Computed values

At the PBEsol level, orthorhombic Ca₂Zn₄AlGa₃ [C222, no. 21] shows an electronic density of states near the Fermi level (within about 0.2 eV) of 0.328 states/eV per atom, a G_VRH of 37.72 GPa, a Young's modulus (Voigt–Reuss–Hill average) of 94.98 GPa, a polycrystalline Poisson's ratio ν (Hill average) of 0.259, a polycrystalline P-wave velocity of 4.723 km s⁻¹ and an isotropic aggregate VS of 2.693 km s⁻¹.

At the HISS level, VCu7 [Fm-3m] shows an electronic density of states near the Fermi level (within about 0.2 eV) of 0.262 states/eV per atom, a spin polarisation in the vicinity of the Fermi level of -21.06 % and a largest local magnetic moment (spin contribution) of 2.498 Bohr magnetons.

At the vdW-DF-C09 level, hexagonal CaPdP [P6₃/mmc, no. 194] shows an electronic density of states near the Fermi level (within about 0.2 eV) of 0.618 states/eV per atom.

According to HSE06, orthorhombic BaCuSi₂ [Cmcm, no. 63] has an electronic density of states near the Fermi level (within about 0.2 eV) of 0.329 states/eV per atom.

According to LDA, monoclinic Fe₂Li₆CuAg [Cm, no. 8] (using the Fe₂Pd₆CuAg cell parameters) has an electronic density of states near the Fermi level (within about 0.2 eV) of 0.502 states/eV per atom, a spin polarisation in the vicinity of the Fermi level of -23.58 % and a largest local magnetic moment (spin contribution) of 2.530 Bohr magnetons.

According to HSE06, tetragonal CoCu₂AuIn₂ [P-4m2, no. 115] has an electronic density of states near the Fermi level (within about 0.2 eV) of 0.315 states/eV per atom.

According to PBEsol, monoclinic Ti₄Mo₃ [C2/m, no. 12] ((100) biaxial strain, ε = -3%) has an electronic density of states near the Fermi level (within about 0.2 eV) of 1.172 states/eV per atom, a strain energy of 18.43 meV/atom and an avg. in-plane stress (+ = tension) of -6.114 GPa.

At the TM level, NbSn2Se6 [C2/m] (at 0.5 GPa) shows an electronic density of states near the Fermi level (within about 0.2 eV) of 0.227 states/eV per atom.

According to PBEsol, tetragonal V₂NbGa₂ [P4/mbm, no. 127] has an electronic density of states near the Fermi level (within about 0.2 eV) of 0.521 states/eV per atom.

According to WC, hexagonal ZrMnGaC [P-6m2, no. 187] has an electronic density of states near the Fermi level (within about 0.2 eV) of 0.615 states/eV per atom, a spin polarisation in the vicinity of the Fermi level of -22.68 %, a largest local magnetic moment (spin contribution) of 1.328 Bohr magnetons, a magnetocrystalline anisotropy energy (MAE, easy axis positive) of -0.065 meV/atom, an E_MCA/V (easy axis positive) of -0.766 MJ/m³ and a mL (most magnetic element) of 0.010 Bohr magnetons.

According to TPSS, Mg6InAl [P4/mmm] has an electronic density of states near the Fermi level (within about 0.2 eV) of 0.393 states/eV per atom.

At the LDA (VWN) level, hexagonal vanadium monoselenide [P6₃/mmc, no. 194] (uniaxial strain ∥ [1-100]: +2.4%) (remark: not the ground state) shows an electronic density of states near the Fermi level (within about 0.2 eV) of 1.166 states/eV per atom, a Fermi-surface average of vF of 2.091 10⁵ m/s, a spin polarisation in the vicinity of the Fermi level of 62.75 % and a largest local magnetic moment (spin contribution) of 2.152 Bohr magnetons.

According to WC, RuPdGe2Si2 [R-3m] has an electronic density of states near the Fermi level (within about 0.2 eV) of 0.430 states/eV per atom.

At the vdW-DF-C09 level, rhombohedral BaAgAl₂ [R-3m, no. 166] (using the BaAgZn₂ cell parameters) shows an electronic density of states near the Fermi level (within about 0.2 eV) of 0.847 states/eV per atom and a Fermi-surface average of vF of 3.556 10⁵ m/s.

At the PBEsol level, orthorhombic Lu₅BiTe₄ [Immm, no. 71] (using the Lu₅BiSe₄ cell parameters) (remark: doubtful) shows an electronic density of states near the Fermi level (within about 0.2 eV) of 0.382 states/eV per atom.

At the r²SCAN+rVV10 level, tetragonal Zr₂Co₂Ag [P4/mbm, no. 127] shows an electronic density of states near the Fermi level (within about 0.2 eV) of 0.767 states/eV per atom.